Calculated properties

formula & space group & method & magnetic moment [μ_B/atom] \\
\hline
barium manganese oxide (BaMnO2) & R-3m, rhombohedral & PBE & 1.2 \\